Simulation summary

Compound, Symmetry, System, Theory, Result, expt.
NaSc8(NH)(NH2)3F20, Pm, -, r²SCAN, density 2.77 g cm⁻³; E_compound − E_competing phases 28 meV atom⁻¹; crystal binding energy relative to isolated atoms 5.25 eV per atom, -
LiYC2N4, Pbcn, -, r2SCAN+rVV10, density 2.86 g cm⁻³; E_compound − E_competing phases 20 meV atom⁻¹; crystal binding energy relative to isolated atoms 5.97 eV per atom, -
Ir3OsMo, C2/m, spin polarization neglected, r²SCAN, density 20.02 g cm⁻³; crystal binding energy relative to isolated atoms 7.28 eV per atom; D(EF) 0.609 per eV per atom, -
ThPd2La4Te8, P2_1, -, r2SCAN+rVV10, density 7.17 g cm⁻³; E_compound − E_competing phases 16 meV atom⁻¹; crystal binding energy relative to isolated atoms 5.05 eV per atom, -
Cd3SiAs2S2, P-4m2, -, r²SCAN, density 4.87 g cm⁻³; E_compound − E_competing phases 62 meV atom⁻¹; crystal binding energy relative to isolated atoms 2.89 eV per atom, -
In5AgSe8, F-43m, -, r2SCAN+rVV10, density 5.96 g cm⁻³; E_compound − E_competing phases -4 meV atom⁻¹; crystal binding energy relative to isolated atoms 3.35 eV per atom, -
bismuth(III) oxide, Pa-3, -, r²SCAN, density 8.50 g cm⁻³, "Bi2O3 (α (bismite), P21/c): density = 9.371 g/cm³ (298 K, X-ray density)"
MgIr2Al, Fm-3m, -, r²SCAN, density 13.02 g cm⁻³; E_compound − E_competing phases 6 meV atom⁻¹; crystal binding energy relative to isolated atoms 5.65 eV per atom; D(EF) 0.23 per eV per atom, -